Calculated properties

compound & case & method & remark & harmonic wavenumber [cm-1] \\
\hline
bare ruthenium (0001) substrate & band of the Ni-C stretch of C bonded to Ni and O (one mode per cell) at the reacting site after the step Ni(CO)4 → Ni(CO)3* + CO*, A$_{cell}$ = 1.0 nm² & PBEsol & such values missed their lab check in r2SCAN+rVV10; the product may have lower forms & 507 \\